1. amorphous InGaZnO4, Zn atom (neighbours O at 1.94, 1.96 and 2.01 Å; H at 1.62 Å; nearest metal Zn at 2.99 Å; 1.62 Å from the defect) at interstitial H (charge -1; as H on metal; nearest metals Zn at 1.6 Å, Zn at 1.8 Å, Ga at 2.6 Å, Zn at 2.7 Å and In at 3.2 Å): DFT (r2SCAN) (remark: not checked against measurements; a learned potential made the glass; usually not the lowest form at this charge; without the cell's charged background, about 0.2 eV higher per unit of positive charge; with the core hole its sign may differ) Zn 1s binding energy shift in the initial-state approximation, relative to the Zn mean in the pristine film -0.14 eV, initial-state Zn 1s core-level binding energy shift relative to the same atom in the defect-free structure -0.35 eV